{"compound": "amorphous gallium zinc oxide with an atomic Ga:Zn ratio of 5:1", "system": "O atom (neighbours Ga at 1.83 Å (which has 4 O), Ga at 1.96 Å (5 O), Ga at 1.97 Å (5 O)), no defects, quench #7, broadening = 1 eV, energy calibrated to expt. ZnO peak", "method": "r2SCAN with a full core hole", "remark": "not checked against measurements; a learned potential made the glass", "absolute height of the 1st of 3 peaks in the oxygen K-edge absorption spectrum [Mb]": 1.02, "maximum cross-section σ_max of O K-edge absorption peak 2 of 3 [Mb]": 0.82, "σ_peak (O K-edge XAS, peak 3 of 3) [Mb]": 0.46}
{"compound": "Si₂=N• dangling bond with added H near the polar-face Si₃N₄/GaN interface", "system": "Si₃N₄/GaN interface #1 (Ga-polar, (0001)), 5.3 Å on the amorphous Si₃N₄ side", "method": "r²SCAN", "remark": "one site in one model; a lower structure may be missing; not checked against measurements", "E_b vs. free H atom (E_F = E_v + E_g/2 in GaN, > 0 if bound) [eV]": 4.36, "binding energy with respect to free atomic hydrogen for a Fermi level at the GaN conduction-band edge (positive means favourable) [eV]": 3.45}
{"compound": "HfZrO4", "space_group": "P21", "system": "Sr on Hf's site, an ordered alloy", "method": "r2SCAN with HSE06 band edges + a polaron self-interaction correction", "remark": "a charge may not be stable; the host's gap may be too narrow; the carriers probably lie mostly on the host's atoms", "(1-/2-) defect level above the top of the valence band [eV]": 1.25, "(1-/2-) defect level below the bottom of the conduction band [eV]": 4.46}
{"compound": "alpha-quartz germanium dioxide", "system": "Y_{Ge} defect, total magnetic moment 2 μB for q = +1 and 1 μB for q = 0", "method": "r²SCAN", "remark": "it has rearranged away from the named sites; the same atoms are lower as another defect; the spin is unsure; from an extrapolated curve; such values missed their lab check", "E_rel (q = +1, from the q = 0 geometry) [eV]": 1.32, "mean number of phonons emitted (Huang–Rhys factor) on relaxing in charge state +1 from the charge 0 geometry": 65}
{"compound": "(101)-oriented α-cristobalite SiO₂ with a single-silanol surface concentration of 4.9 × 10¹⁴ cm⁻²", "system": "Si atom (in a molecule with no bond to the surface; bonded to H, 2 O and C) of intact adsorbed SiHMe(OEt)2, surface coverage 0.61 nm⁻²", "method": "HSE06 ΔSCF on r2SCAN+rVV10 geometries", "remark": "not checked against measurements", "core-level Si 2p3/2 binding-energy shift (relative to Si bonded to H, 2 O and C in gaseous SiHMe(OEt)2) [eV]": 0.60}
{"compound": "hexagonal La2O3", "space_group": "P-3m1", "system": "Y on La's site, charge +1, spin 1/2, about C1 symmetry, nucleus: O with 5 La at 2.77 to 2.85 Å, 1 Y at 2.92 Å and 6 O at 2.96 to 3.14 Å, with the most spin", "method": "HSE", "¹⁷O principal hyperfine coupling constant (smallest in magnitude) [MHz]": 84.1, "¹⁷O principal hyperfine coupling constant (middle by magnitude) [MHz]": 84.4, "largest-magnitude principal value of the ¹⁷O hyperfine tensor [MHz]": -279, "core spin-polarisation contribution to A_iso(¹⁷O) [MHz]": 105}
{"compound": "amorphous In-Ga-Zn oxide (In:Ga:Zn = 5:1:3)", "system": "In atom (bonded to 5 O; 2.69 Å from the defect) at an O vacancy holding one H (charge -1; as H on metal; the missing O was bonded to 3 In and 1 Zn; nearest metals In at 1.6 Å, In at 2.0 Å, Zn at 2.1 Å, In at 2.7 Å and In at 3.4 Å)", "method": "r²SCAN", "remark": "such values missed their lab check, which had only other elements; a learned potential made the glass; it may ionize in a larger cell; metals trap two of the electrons, and in HSE06 such forms are almost never as stable as charge +1", "C_Q(¹¹⁵In) [MHz]": -180, "electric field gradient asymmetry parameter": 0.78}
{"compound": "amorphous indium zinc oxide with an atomic In:Zn ratio of 5:1", "system": "O atom (bonded to 4 In; 3.32 Å from the defect) at an O vacancy holding one H (charge -1; as H on metal; the missing O was bonded to 3 In; nearest metals In at 1.7 Å, In at 2.0 Å, In at 2.3 Å, In at 2.9 Å and Zn at 3.4 Å)", "method": "LAK on r2SCAN geometries", "remark": "such values missed their lab check; a learned potential made the glass; the structure isn't a minimum in HSE06; it may ionize in a larger cell; metals trap two of the electrons, and in HSE06 such forms are almost never as stable as charge +1", "C_Q(¹⁷O) [MHz]": 2.66}
{"compound": "InAlP2", "space_group": "P-4m2", "system": "Ga on In's site", "method": "r2SCAN with HSE06 band edges", "only thermodynamically stable charge state [e]": 0.00}
{"compound": "second transition state in the aqueous cleavage of the Si-C bond of Si(OH)F2-CH2SiH3 (a cluster model of SiC or SiCO) by NH2O⁻", "system": "3 further explicit waters, etchant at 1 mol/L, associative path; at this point: Si-C breaks and H transfer", "method": "B3LYP-D4/C-PCM", "Si–C(leaving group) distance [angstrom]": 2.501, "imaginary frequency magnitude [cm⁻¹]": 652}
{"compound": "reaction MoO(OH)Br₂* + H* → MoOBr₂* + H₂O* on Mo/Si-terminated tetragonal MoSi₂(110)", "method": "RPBE//rev-vdW-DF2", "remark": "the saddle is only one stage's, and another may be higher; DFT didn't follow the whole path", "activation barrier from reactants adsorbed at infinite separation [eV]": 1.64}
{"compound": "hydrogen interstitial (H_i) in the vicinity of the monolayer WS₂/a-HfO₂ interface", "system": "site 0.4 Å deep in the WS₂ monolayer from interface 2, bound to 1 O (charge +1) or to 1 Hf (charge -1)", "method": "HSE06+D3(BJ)", "remark": "one site in one model; a metastable level; this method missed its lab check", "0/-1 transition energy above the valence-band top of single-layer WS₂ [eV]": 1.18, "(0/-1) thermodynamic charge transition level referenced to the conduction-band minimum of monolayer WS₂, positive downward [eV]": 0.89, "thermodynamic transition level ε(0/-1) relative to the valence band maximum of amorphous HfO₂ [eV]": 2.53, "E_CBM(a-HfO₂) − ε(0/-1) [eV]": 3.03}
{"compound": "clean monoclinic HfO₂(001)", "system": "ordered monolayer of the thiol C11H22S (R-SH → RS* + H*, R = undec-10-enyl, H* on a surface anion), coverage 3.79 molecules nm⁻², 1 per surface cell", "method": "rev-vdW-DF2", "number of gauche defects in the tails [per cell]": 0, "⟨N_bonds⟩ (molecule–surface) [per molecule]": 2, "mean d(S_mol–Hf_surf) [angstrom]": 2.70}
{"compound": "niobium carbide", "space_group": "No. 225", "system": "Mn_{Nb} defect, chemical-potential range limited by precipitation of the pure elements or by vacancies forming spontaneously, without other compounds as competing phases", "method": "r²SCAN", "remark": "not checked against measurements", "solution energy of Mn under Nb-rich conditions, relative to bulk Mn [eV]": 0.81, "solution energy of Mn under C-rich conditions, relative to bulk Mn [eV]": 0.75}
{"compound": "reaction Rh(acac)(CO)₂* → Rh(CH₃C(O)CHC(CH₂)O)(CO)₂* + H* on Rh(111) precovered with 11.4 Al per nm²", "system": "1.57 nm² cell, acac: acetylacetonate", "method": "optB88-vdW//rev-vdW-DF2", "remark": "the same calculation in rev-vdW-DF2 missed its lab check on clean surfaces' barriers; the layer has a lower arrangement that the search missed; the surface itself rearranges; the search may have missed a lower arrangement of the layer; it binds differently on the clean surface; further bonds break past the saddle", "difference in gas-referenced transition-state energy between the covered and clean surfaces (covered − clean) [eV]": -0.21}
{"compound": "monoclinic zirconia", "space_group": "No. 14", "system": "V_{O}–Nb_{Zr} complex, charge -2, spin 1/2, on the O site with 4 Zr at a mean 2.21 Å, about C1 symmetry, nucleus: O with 2 Zr at 2.02 to 2.04 Å and 1 Nb at 2.07 Å, 2.07 Å from the atom with the most spin", "method": "r2SCAN on HSE06 geometries", "remark": "in a test radical the isotropic part was over 25% off the all-electron value", "a_iso(¹⁷O) [MHz]": -6.79, "¹⁷O dipolar hyperfine coupling T (A∥ = a_iso + 2T) [MHz]": -4.97}
{"compound": "clean Pt(111)", "system": "surface Pt atom (bonded to 9 Pt, and to O of the adsorbate; 0.1 Å above the adsorbate-free surface's top heavy atom) beside intact adsorbed acetic acid, surface coverage 0.94 nm⁻²", "method": "PBEsol ΔSCF on r2SCAN+rVV10 geometries", "binding energy of the Pt 4f7/2 photoemission line (zero at the Fermi level, calibrated using one measured line) [eV]": 71.07, "platinum 4f7/2 core-electron binding energy shift (ΔCEBE) from the same level in the substrate [eV]": 0.01}
{"compound": "romarchite (tin monoxide)", "system": "Hᵢ–N_{O} complex, charge 0, C1 but nearly Cs symmetry, local vibrational mode: the highest of 4, mainly a stretch of N-H", "method": "r²SCAN", "H→D isotope shift of the defect's harmonic vibrational frequency [cm⁻¹]": -889.2, "ratio of harmonic wavenumbers before and after replacing the H atom in the defect with deuterium": 1.369, "isotopic shift in harmonic frequency on replacing the defect's ¹⁴N with ¹⁵N [cm⁻¹]": -7.2}
{"compound": "the reaction Si3H8* → SiH3SiHSiH3* + H* on Si-terminated Mo3Si(110) precovered with 7.4 Br per nm²", "system": "1.35 nm² cell", "method": "r2SCAN+rVV10//rev-vdW-DF2", "remark": "not checked against measurements; it may split as it lands; the layer rearranges into a higher form than its reference, and a lower one may exist", "reaction energy relative to isolated adsorbed species, without coadsorbate interactions [eV]": 0.62}
{"compound": "zinc-blende ZnS", "space_group": "No. 216", "system": "Fe_{Zn} defect, chemical potentials referenced to the elemental phases", "method": "HSE", "remark": "a hybrid suits this metal reservoir poorly; not checked against measurements", "formation energy with the Fermi level at midgap [eV]": 0.32, "stable charge state q at midgap E_F [e]": 0.00, "formation energy E_f of the defect with charge +1 for a Fermi level at the top of the valence band [eV]": -0.35, "formation energy E_f of the defect with charge 0 for a Fermi level at the top of the valence band [eV]": 0.32, "formation energy E_f of the defect with charge -1 for a Fermi level at the top of the valence band [eV]": 3.53}
{"compound": "hafnium nitride", "space_group": "No. 225", "system": "[111] tensile deformation with full transverse and shear relaxation", "method": "r²SCAN", "remark": "past the first instability in r2SCAN", "E_strain at tensile strain ε = 20% [meV/atom]": 432.6, "E_strain at tensile strain ε = 22.5% [meV/atom]": 541.9, "E_strain at tensile strain ε = 25% [meV/atom]": 661.7, "E_strain at tensile strain ε = 27.5% [meV/atom]": 791.4, "E_strain at tensile strain ε = 30% [meV/atom]": 929.9, "E_strain at tensile strain ε = 32.5% [meV/atom]": 1076.2}
{"compound": "CHCHCCHCHCHC(ads) on the mixed Ni–Si termination of NiSi(010) (unit cell edges b < a < c)", "method": "rev-vdW-DF2", "remark": "this method missed its lab check; the surface itself rearranges", "formation energy referenced to gas-phase CH₄ and H₂ [eV]": 6.48}
{"compound": "the reaction AlCpCl2* → AlCl2* + (Cp)* on Al/Ir-terminated IrAl(110)", "method": "r2SCAN+rVV10//rev-vdW-DF2", "remark": "the same calculation in rev-vdW-DF2 missed its lab check; an adsorbate's ring lies on the surface, and has nearly left its metal", "E_TS − E_IS, with the adsorbed reactant as initial state [eV]": 1.05}
{"compound": "surface Al(CH₃)₃ splitting into Al(CH₃)₂ and CH₃, all adsorbed, on Al/Ni-terminated NiAl(110) precovered with 3.2 PF₃ per nm²", "system": "simulation cell of 0.94 nm² in the surface plane", "method": "optB88-vdW//rev-vdW-DF2", "remark": "the same calculation in rev-vdW-DF2 missed its lab check on clean surfaces' barriers", "reverse activation energy relative to the separately adsorbed products [eV]": 0.49, "transition-state energy referenced to the vapour-phase reactant [eV]": -0.42, "difference in gas-referenced transition-state energy between the covered and clean surfaces (covered − clean) [eV]": 0.30}